Simulation summary

We ran optB88-vdW on rev-vdW-DF2 geometries on an ordered monolayer of the thiol C11H22S (R-SH → RS* + ½ H2, R = undec-10-enyl) on bare Ru(0001) (3.97 molecules per nm², 1 per cell) (remark: not checked against measurements) and found that its reaction energy per molecule (from the uncoated surface and the gas, negative if favourable) is -3.21 eV. We ran r2SCAN ΔSCF on r2SCAN+rVV10 geometries on a Hf atom (bonded to 4 N, and to 2 O of the surface) of intact adsorbed Hf(NEtMe)4 on bare, unpassivated (-111) surface of the monoclinic polymorph of HfO2 (coverage 0.76 × 10¹⁴ cm⁻²) (remark: its lab check passed, but had no case like this; its calibration, in a metal, may not carry over; less sure for a transition metal in a compound) and found that its core-level Hf 4f7/2 binding energy (from the vacuum level of the adsorbate-free surface, calibrated to one measured line) is 20.66 eV. When ZrBi (No. 63) (crystal structure from r²SCAN, cell edges a, b, c in order of increasing length) is calculated with HSE06 + Boltzmann transport with a constant relaxation time (remark: the same calculation in r2SCAN missed its lab check on Hall coefficients for a constant mean free path), the ordinary weak-field Hall coefficient at 295 K (negative if electron-like) (field along a) is -4.05 ×10⁻¹⁰ m³/C, the ordinary weak-field Hall coefficient at 295 K (negative if electron-like) (field along b) is 5.97 ×10⁻¹⁰ m³/C, the ordinary weak-field Hall coefficient at 295 K (negative if electron-like) (field along c) is 1.75 ×10⁻¹⁰ m³/C and the ordinary weak-field Hall coefficient at 295 K (negative if electron-like) (averaged over directions) is 1.23 ×10⁻¹⁰ m³/C. When the surface reaction CH3CH2OH(ads) + Br(ads) → CH3CH2O(ads) + HBr(ads) on Mo(110) is calculated with harmonic transition-state theory on RPBE//rev-vdW-DF2, the log10 of the forward rate constant in s⁻¹ (200 °C, per site at unit coverages) is -1.3, the log10 of the forward rate constant in s⁻¹ (300 °C, per site at unit coverages) is 1.1, the log10 of the forward rate constant in s⁻¹ (400 °C, per site at unit coverages) is 2.9 and the log10 of the backward rate constant in s⁻¹ (300 °C, per site at unit coverages) is 9.2. When an O atom (neighbours In at 2.04 Å (which has 4 O), In at 2.13 Å (5 O), In at 2.18 Å (6 O); 3.41 Å from the defect) at an O vacancy (charge +1; the missing O was bonded to 3 In; nearest metals In at 2.1 Å, In at 2.3 Å, In at 2.5 Å, Ga at 3.2 Å and Zn at 3.6 Å) in a-InGaZnO4 at a low density of 4.75 g/cm³ is calculated with HSE06 on r2SCAN geometries (remark: a learned potential made the glass; it may ionize in a larger cell; this form is never the stable one in HSE06), the net s spin on the atom (in its PAW sphere) is 0.007 electrons and the net p spin on the atom (in its PAW sphere) is 0.020 electrons. When the surface reaction CH3NC(CH3)NCH_ads → CH3NC(CH3)NC_ads + H_ads on single-crystal Cu(111) is calculated with rev-vdW-DF2, the C-H distance in the transition state (breaking bond) is 1.57 Å, the magnitude of the transition state's imaginary frequency (rigid slab) is 893 cm-1, the net Bader charge on the adsorbate in the transition state is -0.60 e and the zero-point correction to the forward barrier is -0.18 eV. When the reaction Si-O + H2 → Si-H + H-O of one molecule with one Si-O bond in OSG network (SiCOH) of composition Si30C10O55H30 with a third as many CH3 groups as silicon atoms (transition structure for scission of a representative 1.6 Å bond in a 164° Si–O–Si bridge, target Si bound to 4 O, departing O to 2 Si) is calculated with r2SCAN+rVV10 (remark: the glass is a bond-switching model), the Bader charge of the attacked Si is 3.22 e, the Bader charge of the leaving O is -1.54 e, the Bader charge of the molecule's attacking H is -0.63 e and the Bader charge of the transferred H is 0.58 e. We ran optB88-vdW//rev-vdW-DF2 on the surface reaction HCO(a) → CO(a) + H(a) on the N termination of ε-TaN(10-11) (remark: the same calculation in rev-vdW-DF2 missed its lab check; the saddle has no imaginary mode on a rigid slab; the barrier may be too low, as DFT didn't follow the whole path) and found that its activation barrier from the adsorbed reactant is 1.43 eV. We ran r2SCAN molecular dynamics on the recoil ejection of Br from the surface of initially clean asymmetric-dimer Si(100)-p(2×2) with HBr added to a coverage of 0.8 × 10¹⁴ cm⁻² (Br recoil perpendicular to and away from the surface, outermost site, 1 Br–Si surface bond, cell area 1.18 nm², 0 K) (remark: not checked against measurements) and found that its outward kinetic energy left to the Br once it has escaped (estimated after a recoil of 4.988 eV) is 0.24 eV and its outward kinetic energy left to the Br once it has escaped (estimated after a recoil of 5.39 eV) is 0.71 eV. When vanadium interstitial migration in zinc-blende Si0.5Ge0.5 (an ordered alloy, path: the lowest for long-range travel, charge +2) is calculated with DFT (r2SCAN) (remark: not checked against measurements), the migration barrier at a hydrostatic volume change of -1.5% is 1.516 eV, the migration barrier at a hydrostatic volume change of +1.5% is 1.379 eV, the migration barrier at -2% biaxial strain in the (001) plane in the most favourable orientation is 1.520 eV, the migration barrier at +2% biaxial strain in the (001) plane in the most favourable orientation is 1.298 eV, the migration barrier at -1% strain under uniaxial stress along [110] in the most favourable orientation is 1.449 eV and the migration barrier at +1% strain under uniaxial stress along [110] in the most favourable orientation is 1.404 eV. We ran HSE06-D3//r2SCAN+rVV10 on SiH3Cl bound to hydroxylated α-Al2O3(0001), areal density of bridging OH 15.3/nm² (0.73 intact molecules per nm²) (remark: not checked against measurements) and found that its adsorption energy (negative if bound) is -0.54 eV. We ran rev-vdW-DF2 on the Al[CH3CH(CH2)CH3]2F adsorbate on the Al-terminated Al3Ti(110) slab (remark: this method missed its lab check; some starts fell apart, so it may be short-lived) and found that its adsorption energy (negative if bound) is -1.59 eV and its formation energy (against Al(s), CH4(g), HF(g) and H2(g)) is 2.21 eV. We ran rev-vdW-DF2//r2SCAN+rVV10 on the reaction OctPO3H2 → C8H18O3P* + H* (by O-H scission, opening one of the surface's Si-O bonds; OctPO3H2 = octylphosphonic acid) on a-SiO2 (4.1 OH/nm²) (A = 2.90 nm² per cell) (remark: r2SCAN+rVV10 missed its lab check on barriers; a lower path may exist; one patch of a glass that a learned potential made; the slab has a lower form) and found that its activation barrier (from the adsorbed state) is 0.81 eV and its transition-state energy (relative to the separated reactants) is -0.88 eV. We ran r2SCAN+rVV10 on Pca2₁ HfO2 with 6.25% Sr on cation sites, compensated by vacancies on 3.12% of O sites (film orientation (111), -2% biaxial strain, Hf30Sr2O62 simulation cell, one quasi-random structure) and found that its mean Born effective charge of Sr is 2.65 e, its mean Born effective charge of Hf is 5.14 e and its mean Born effective charge of O is -2.57 e. We ran r2SCAN molecular dynamics on the recoil ejection of F from the surface of initially clean W(110) with 7.1 F atoms added per nm² (one trajectory with 5.525 eV imparted along the outward normal to the topmost atom, F, held to the surface by 2 F-W bonds, 0.85 nm² surface cell at 0 K) and found that its rise of the F (at 7.43 fs) is 0.54 Å, its rise of the F (at 16.1 fs) is 1.07 Å, its rise of the F (at 24.9 fs) is 1.51 Å, its rise of the F (at 37.89 fs) is 2.04 Å, its rise of the F (at 53.38 fs) is 2.57 Å and its rise of the F (at 67.61 fs) is 3.02 Å. When HCl* on Al/Ir-terminated IrAl(110) is calculated with detailed balance with unit sticking on optB88-vdW//rev-vdW-DF2 (remark: the same calculation in rev-vdW-DF2 missed its lab check on binding energies), the log10 of the desorption rate constant in s⁻¹ (200 °C) is 11.1, the log10 of the desorption rate constant in s⁻¹ (300 °C) is 11.5 and the log10 of the desorption rate constant in s⁻¹ (400 °C) is 11.8.